First-principles data

non-crystalline Ga-Zn oxide of metal composition Ga:Zn = 1:2, Zn atom (bonded to 4 O; 3.90 Å from the defect) at an O vacancy (charge +2; the missing O was bonded to 1 Ga and 2 Zn; nearest metals Ga at 1.9 Å, Zn at 2.6 Å, Zn at 3.0 Å, Ga at 3.0 Å and Zn at 3.6 Å) by DFT (r2SCAN) (remark: not checked against measurements; a learned potential made the glass; without the cell's charged background, about 0.2 eV higher per unit of positive charge; with the core hole its sign may differ) => Zn 1s BE shift (initial state only) vs. mean Zn BE of the defect-free film -0.41 eV, Zn 1s binding energy shift without final-state effects, relative to the same atom in the absence of the defect 0.09 eV
non-crystalline In-Zn oxide of metal composition In:Zn = 1:5, Zn atom (bonded to 4 O; 3.47 Å from the defect) at an O vacancy (charge 0; the missing O was bonded to 1 In and 3 Zn; nearest metals Zn at 1.7 Å, Zn at 1.7 Å, Zn at 1.7 Å, In at 2.5 Å and In at 3.4 Å) by DFT (r2SCAN) (remark: not checked against measurements; a learned potential made the glass; with the core hole its sign may differ) => Zn 1s BE shift (initial state only) vs. mean Zn BE of the defect-free film 0.26 eV, Zn 1s binding energy shift without final-state effects, relative to the same atom in the absence of the defect 0.05 eV